First-principles data

| Crystal | Space group | System | Method | Remark | Energy of substitution [eV] |
|---|---|---|---|---|---|
| NbNiSn | P63/mmc | Zn_Sn, 1-in-12 replacement | PBEsol | - | 0.26 |
| Sb2AsS2 | C2/m | Bi_As, 1-in-6 replacement | HSE06+D3(BJ) | - | 0.33 |
| In2GaSb3 | P3m1 | Hg_Ga (site 1 of 2), 1-in-8 replacement | vdW-DF-cx | doubtful: it includes the strain energy of another functional's geometry | 0.54 |
| Ba2FeWO6 double perovskite | Fm-3m | Au_Fe, 1-in-4 replacement | WC | doubtful: it includes the strain energy of another functional's geometry | 4.56 |
| Ti2Pd2Ni2InAl | P-4m2 | Li_Pd, 1-in-8 replacement | r2SCAN | - | 1.01 |
| AgZn2GaSe4 | I-42m | P_Se, 1-in-16 replacement | PET-OMat-S (machine-learned potential) | - | 1.17 |
| chalcopyrite ZnSnP2 | - | B_Sn, 1-in-10 replacement | HSE06 | doubtful: it includes the strain energy of another functional's geometry | 1.64 |
| B5N3As2 | Cm | Sb_As (site 1 of 2), 1-in-6 replacement | PBEsol | - | 2.97 |
| Ti6Rh7Al16 | Fm-3m | Cu_Rh (site 1 of 2), 1-in-7 replacement | BEEF-vdW | - | 1.46 |
| Y2RuNi3P4 | P-4m2 | As_P (site 2 of 3), 1-in-16 replacement | HSE06 | - | 0.60 |
| MoSTe | P63mc | N_S, 1-in-8 replacement | rev-vdW-DF2 | - | 1.78 |
| Na2ScAgF6 | R3 | H_F (4-fold site), 1-in-24 replacement | SevenNet-l3i5 (machine-learned potential) | - | 4.77 |
| Cu2ZnI4 | I-42m | Ca_Cu, 1-in-10 replacement | HSE06 | doubtful: it includes the strain energy of another functional's geometry | -0.77 |
| Mg14InSn | P4/mmm | Ag_Mg (site 2 of 5), 1-in-28 replacement | PBEsol | - | -0.35 |
| 2H-TaS2 | P63/mmc | Rh substituting for Ta, 1 in 8 | HSE06+D3(BJ) | - | 1.33 |
| TaNb2N3 | Imm2 | O_N (site 4 of 4), 1-in-12 replacement | PBEsol | - | -0.78 |
| TaNbWCo9 | C2 | V substituting for Nb, 1 in 4 | HSE06 | doubtful: it includes the strain energy of another functional's geometry | 0.27 |
| Ti4Ga2AlGe5 | C2 | Nb substituting for Ti (12-fold site), 1 in 16 | PBEsol | - | 0.24 |
| Ba2WInO6 | Fm-3m | Cs_Ba, 1-in-8 replacement | r2SCAN+D3(BJ)-ATM | - | 1.63 |
| Zn2Sn2PSb3 | C2 | In substituting for Zn, 1 in 8 | MACE-MPA-0 (machine-learned potential) | - | 0.18 |
| ScAl2Si | P4/mmm | Ni_Al, 1-in-16 replacement | r2SCAN | - | -0.68 |
| PdSi3P4 | I-42m | Ga_Si (site 1 of 2), 1-in-12 replacement | r2SCAN | - | -0.26 |
| Li3SrTa4O12 | Im-3 | Au substituting for Li, 1 in 6 | WC | doubtful: it includes the strain energy of another functional's geometry | 5.37 |
| Li2CdSiO4 | Pmn21 | Sb_Si, 1-in-4 replacement | PET-OMat-S+D3(BJ) (machine-learned potential) | - | 6.15 |